1. hexagonal ScB3N4 [P-6m2], at the lattice parameters of AlB3N4: PBE+D3(BJ) mean nearest-neighbor separation 1.563 Å, ⟨d⟩ from the Sc site to its 3 NNs 1.562 Å
2. tetragonal Y2GaInN4 [I-4m2], at the lattice parameters of Y2ScInN4: GGA-PBE mean nearest-neighbor separation 2.310 Å, ⟨d⟩ from the Ga site to its 6 NNs 2.335 Å